C15 ScNi2(100) covered by α-V2C(110) by r2SCAN+rVV10 → work of separation 4.65 J/m2, shortest nearest-neighbour distance across the interface 1.83 Å, contact potential difference Φ(V2C) − Φ(ScNi2) -0.55 eV
interstitial O at the TiSi(111)/Si(001) interface, 1.12·10¹⁴ at./cm² by DFT (r2SCAN) (remark: another sort of site lies lower; an idealized interface; this method failed its lab check) → segregation energy relative to bulk silicon -0.79 eV, dopant energy at the interface relative to that in bulk TiSi -1.99 eV, relative solute energy in bulk TiSi (solute in bulk Si taken as zero) 1.20 eV, change in n-type Schottky barrier height (doped − undoped) 0.01 eV
InGaAs (43.75% In)/In0.1875Ga0.8125As0.5Sb0.5 heterostructure, strained to InP (001) by HSE06 + SOC → conduction band lineup (In0.1875Ga0.8125As0.5Sb0.5 measured from In0.4375Ga0.5625As) 0.381 eV, valence band lineup (In0.4375Ga0.5625As measured from In0.1875Ga0.8125As0.5Sb0.5) -0.419 eV, calculated E_g(In0.4375Ga0.5625As) 0.627 eV, calculated E_g(In0.1875Ga0.8125As0.5Sb0.5) 0.589 eV
delafossite PtCoO2(0001)/spinel Co3O4(111) stack by r2SCAN+rVV10 with HSE06 band edges (remark: this method failed a lab check: a barrier's change between two metals on one substrate) → n-type Schottky barrier 1.14 eV, p-type Schottky barrier 2.06 eV